DFT results

hexagonal ordered InSe0.5S0.5 (space group P-6m2, hexagonal), Hg_In defect (next to 1 In and 3 Se), 6.25% Hg substitution | HSE06+D3(BJ) | theoretical max. energy gap near E_F: 0.753 eV | theoretical occupied-unoccupied gap: 0.000 eV
rhombohedral GeHf2O6Zn (space group R3, rhombohedral) | DFT (PBEsol) (remark: doubtful: the cell is unstable against strain in DFT) | elastic stiffness coefficient c11: 222.0 GPa | elastic stiffness coefficient c12: 238.4 GPa | elastic stiffness coefficient c13: 130.4 GPa | elastic stiffness coefficient c33: 221.9 GPa | elastic stiffness coefficient c44: 65.52 GPa
rhombohedral Bi2SeTe2 (space group R-3m, rhombohedral), sheet, number of layers: 1 | PBE+D3 | conduction band minimum below the vacuum level: 4.46 eV
monoclinic ordered Hf0.5Ti0.5O2 (space group P21, monoclinic) | MS2 | theoretical energy gap: 2.83 eV; vs expt.: Hf0.5Ti0.5O2 (orthorhombic, Pbcn): optical gap = 3.42 eV (nanostructure, nanocrystalline sputtered film, allowed indirect transition, optical transmission)